Simulation summary

orthorhombic NdAsTe(102) surface (Pnma, No. 62)
functional: r2SCAN
remark: may be polar
surface formation energy: 0.71 J m⁻²

triclinic LaBi<sub>7</sub>Zn<sub>16</sub>V<sub>8</sub>O<sub>48</sub> (P1, No. 1)
functional: r2SCAN
G: 34 GPa
Young's modulus: 90 GPa

tetragonal Sc<sub>4</sub>ZrNi<sub>2</sub>Bi (I4/mcm, No. 140)
functional: r2SCAN
mass per unit volume: 6.04 g/cm³
energy relative to competing phases: 50 meV per atom
cohesive energy (E<sub>coh</sub>): 4.62 eV atom⁻¹
density of states at the Fermi level: 0.77 per eV per atom

Fe4Co8GaSi3 (R-3m)
functional: r2SCAN
net magnetization: 1.44 μ_B/atom

LaAsOS2 (P21/c)
functional: rev-vdW-DF2
mass per unit volume: 4.49 g/cm³
energy relative to competing phases: -33 meV per atom

orthorhombic SrTi<sub>2</sub>O<sub>5</sub> (Pnma, No. 62)
functional: HSE06
net magnetization: 0.00 μ_B/atom

monoclinic LiSr<sub>2</sub>Fe<sub>2</sub>N<sub>3</sub> (C2/c, No. 15)
functional: r2SCAN
net magnetization: 0.00 μ_B/atom

monoclinic Sc<sub>6</sub>O<sub>5</sub>(10-1) surface (C2/m, No. 12)
functional: r2SCAN
E<sub>ad</sub> (intact H<sub>2</sub>, r2SCAN): -0.17 eV

chromatite (calcium chromate(VI))
functional: r2SCAN
mass per unit volume: 3.17 g/cm³
energy relative to competing phases: -173 meV per atom
cohesive energy (E<sub>coh</sub>): 5.35 eV atom⁻¹
experiment: density = 3.142 g/cm³ (chromatite, X-ray density from cell)

monoclinic BiInO<sub>4</sub> (P2/c, No. 13)
functional: r2SCAN
mass per unit volume: 8.21 g/cm³
energy relative to competing phases: 31 meV per atom
cohesive energy (E<sub>coh</sub>): 3.94 eV atom⁻¹

cubic CaTh<sub>31</sub> (Pm-3m, No. 221)
functional: PBEsol
mass per unit volume: 12.34 g/cm³
energy relative to competing phases: 32 meV per atom
density of states at the Fermi level: 1.29 per eV per atom

orthorhombic Sr<sub>2</sub>La<sub>2</sub>O<sub>5</sub> (Cmcm, No. 63)
functional: HSE06
computed minimum vertical gap between the valence and conduction bands: 4.58 eV
computed E<sub>gap</sub> with SO coupling: 4.48 eV

tetragonal V<sub>5</sub>GeSi<sub>2</sub>(100) surface (I4/mcm, No. 140)
functional: r2SCAN
surface formation energy: 2.67 J m⁻²

orthorhombic Cd<sub>2</sub>SnSiN<sub>4</sub>(010) surface (Pmn2<sub>1</sub>, No. 31)
functional: r2SCAN
remark: on (010), O next to Cd, H to N
DFT-r2SCAN energy of side-by-side H<sub>2</sub>O dissociation products: -2.15 eV

tetragonal AgCuCdSnSe<sub>4</sub> (I-4, No. 82)
functional: HSE06
computed minimum vertical gap between the valence and conduction bands: 0.60 eV
computed E<sub>gap</sub> with SO coupling: 0.50 eV

theta-aluminum(III) oxide
functional: DD-RSH-CAM
computed energy band gap: 8.72 eV
experiment: band gap = 7.4 eV (θ)